Simulation summary

Q: What does PET-OMat-S+D3(BJ) (machine-learned potential) give for trigonal Al3NP2 (P3m1, #156) ((0001) biaxial strain, ε = -2%)?
A: The strain energy is 8.118 meV/atom and the mean in-plane stress σ∥ (positive = tensile) is -3.933 GPa.